According to TPSS, Cd2SeTe [R-3m] (remark: doubtful: it includes the strain energy of another functional's geometry) has a heat of formation of -0.38 eV atom⁻¹.

At the PBEsol level, CaSn2Sb2 [P-3m1, #164] shows an average DOS within approximately ±0.2 eV of the Fermi level of 0.584 states/eV per atom.

According to r2SCAN, Mo9PtNiCu [P4mm, #99] (remark: doubtful: it includes the strain energy of another functional's geometry) has a heat of formation of 0.10 eV atom⁻¹.

According to MS2, NiAs-type MoN [P63/mmc, #194] (remark: doubtful: it includes the strain energy of another functional's geometry) has a heat of formation of -0.14 eV atom⁻¹. Experiment gives MoN (phase not stated) a formation enthalpy of -70 kJ/mol.

According to PBEsol, Y2Ga5N7 [R-3m, #166] has a hole effective mass (harmonic mean over directions) of 0.707 m_0.

According to HSE06@PBE, a two-dimensional (2D) nanosheet of Mo2S3Se (remark: doubtful) has an ionization potential (IP) of 5.66 eV.

According to PBE+SOC, a two-dimensional (2D) nanosheet of WTe2 (isotropic in-plane strain of +1.5%) has a CBM depth below vacuum of 3.87 eV.

According to PET-MAD-S 1.6 (machine-learned potential), MgCd2SeTe2 [P3m1, #156] has a heat of formation of -0.81 eV atom⁻¹.